DFT results

Compound & Case & Method & Remark & Final-state O-Li distance between the intended bonding atoms [Å] \\
\hline
LiF(100) slab & ligand transfer F* + HCOOH → HCOO* + HF, which hands HCOO to a top Li atom (originally bonded to 5 F), 1.18 nm² cell & r2SCAN+rVV10 & the ligand ends on another atom & 3.87 \\